First-principles data

Formula & Space group & System & Theory & Remark & Result & lab value \\
\hline
stannite Cu$_2$HgSnSe$_4$ & - & $\mathrm{Ti_{Cu}}$, 1 in 8 & HSE06 & - & calculated largest energy gap near the Fermi level 0.212 eV; calculated energy separation between the highest filled and lowest empty states 0.000 eV & undoped Cu2HgSnSe4 (tetragonal, I-42m): band gap = 0.17 eV \\
monoclinic H$_2$Cu$_3$O$_2$F$_4$ & P2$_1$/c & $\mathrm{S_{O}}$, 1 in 8 & PBEsol & not the ground state; doubtful: the moment doesn't fit the electron count, so bands are partly filled on this k-mesh & calculated energy separation between the highest filled and lowest empty states 0.000 eV & - \\
Cs3AgF4 & Immm & (100) surface, 6.0 Å film & r2SCAN+rVV10 & - & E$_{vac}$ − E$_{CBM}$ 1.6 eV & - \\
tetragonal InGa$_2$Sn & P4/nmm & (101) face, 4.1 Å film & PBEsol & doubtful & mean density of states in a window of roughly ±0.2 eV centred on E$_F$ 0.528 states/eV per atom & - \\
cubic PdNi$_7$ & Fm$\bar{3}$m & $\mathrm{Cd_{Pd}}$, 1 in 4 & r2SCAN & doubtful & net magnetic moment of the simulation cell (spin only) 21.66 Bohr magnetons & - \\
orthorhombic CsRbAuP & Ama2 & - & HSE06 & - & calculated smallest valence-to-conduction band gap at the same k-point 1.515 eV & - \\
monoclinic Pt$_3$Ag$_2$Cu$_2$ & C2/m & - & HSE06 & - & calculated band gap E$_g$ 0.0 eV & - \\
trigonal Sc$_2$Rh$_3$Ga & P$\bar{3}$m1 & - & PET-OMat-S (machine-learned potential) & without LO-TO splitting & top zone-centre optical mode 268 cm⁻¹ & - \\
rhombohedral ordered AlP$_{0.2}$As$_{0.4}$Sb$_{0.4}$ & R3m & - & PBEsol & - & calculated largest energy gap near the Fermi level 0.561 eV; calculated energy separation between the highest filled and lowest empty states 0.561 eV & - \\
hexagonal TaIrAl & P$\bar{6}$2m & - & WC & - & mean density of states in a window of roughly ±0.4 eV centred on E$_F$ 0.430 states/eV per atom & - \\
monoclinic VB$_2$F$_8$ & C2/m & - & r2SCAN & - & highest spin moment of any atom 2.725 Bohr magnetons & - \\
tetragonal VPt$_6$Pd & P4/mmm & $\mathrm{v_{Pt}}^{0}$ (next to 2 Pd, 8 Pt and 2 V), 32-atom cell, from the pure elements & r2SCAN & - & formation enthalpy 1.4 eV & - \\
wurtzite-derived MgGeN$_2$ & - & $\mathrm{W_{Mg}}$, 1 in 8 & PBEsol & doubtful: two programs disagree under PBEsol & highest spin moment of any atom 0.732 Bohr magnetons & - \\
Sc5In3C4S4 & Cm & - & r2SCAN & - & V/N 16 Å^3/atom & - \\
Mg2Sn2PAs3 & C2 & S substituting for P, 1 in 4 & HSE06 & doubtful: it includes the strain energy of another functional's geometry & substitutional energy 0.0 eV & - \\
tetragonal CaAu$_2$O$_4$ & I4$_1$/a & $\mathrm{S_{O}}$, 1 in 16 & TASK & - & calculated largest energy gap near the Fermi level 2.006 eV; calculated energy separation between the highest filled and lowest empty states 2.006 eV & - \\
monoclinic CoPdAs$_6$ & C2/m & (100) face, 8.4 Å film & LDA & - & work function 4.9 eV & - \\
CsCl-type OsSi & - & $\mathrm{V_{Os}}^{0}$, 32-atom cell & r2SCAN & - & mean density of states in a window of roughly ±0.4 eV centred on E$_F$ 0.223 states/eV per atom & - \\
tetragonal Ba$_2$CuZnO$_4$ & P4/mmm & $\mathrm{V_{O}}^{0}$ (5-fold site), 32-atom cell & vdW-DF2 & - & mean density of states in a window of roughly ±0.4 eV centred on E$_F$ 0.149 states/eV per atom & - \\
orthorhombic MgCdZnSe$_3$ & Imm2 & - & PET-OMat-S (machine-learned potential) & - & K$_0$ 48 GPa & - \\
LaCuS2 & P3m1 & (11-20) surface, 8.1 Å film & PBEsol & - & calculated smallest valence-to-conduction band gap at the same k-point 1.741 eV & - \\
orthorhombic CoPd$_5$Cu$_6$Sn$_4$ & Fmmm & - & PET-OMat-S (machine-learned potential) & - & enthalpy of formation -0.2 eV/atom & - \\
trigonal ordered Sn$_{0.5}$Si$_{1.5}$GeC & P3m1 & $\mathrm{V_{C}}^{0}$ (next to 3 Si and 1 Sn), 32-atom cell & PBEsol & - & average outward movement of the atoms coordinating the defect site -0.061 Å; maximum atomic displacement in the host lattice 0.629 Å & - \\
rhombohedral Zr$_3$N$_2$ & R3m & - & HSE06 & - & mean density of states in a window of roughly ±0.4 eV centred on E$_F$ 0.523 states/eV per atom & - \\
tetragonal MoCo$_3$Al$_2$ & P4/mmm & (110) face, 7.7 Å film & MACE-MPA-0 (machine-learned potential) & - & γ$_{surf}$ 2.3 J m⁻² & - \\
monoclinic InGa$_5$P$_4$As$_2$ & Cm & - & LDA & - & calculated largest energy gap near the Fermi level 0.753 eV; calculated energy separation between the highest filled and lowest empty states 0.753 eV & - \\
Fe7B3 & P63mc & neutral C interstitial, 40-atom cell & r2SCAN & - & maximum atomic displacement in the host lattice 0.072 Å & - \\
hexagonal SrNi$_2$Zn$_3$ & P6/mmm & $\mathrm{Pd_{Ni}}$, 1 in 12 & HSE06 & - & substitutional energy -1.2 eV & - \\
trigonal Ti$_3$Pt$_2$NiSi$_3$ & P3m1 & (11$\bar{2}$0) face, 4.1 Å film & r2SCAN+rVV10 & - & ionization potential (IP) 4.2 eV & - \\
orthorhombic BaMg$_2$S$_3$ & Immm & (010) face, 7.7 Å film & PBEsol & - & E$_{vac}$ − E$_{CBM}$ 3.0 eV & - \\
tetragonal Ba$_2$Pt$_2$InSnGe$_4$ & P4mm & - & HSE06 & - & V/N 23 Å^3/atom & - \\
trigonal TaTi$_5$C$_4$Si$_2$ & P$\bar{3}$m1 & $\mathrm{V_{Ta}}^{0}$, 48-atom cell & HSE06 & - & mean density of states in a window of roughly ±0.4 eV centred on E$_F$ 0.248 states/eV per atom & - \\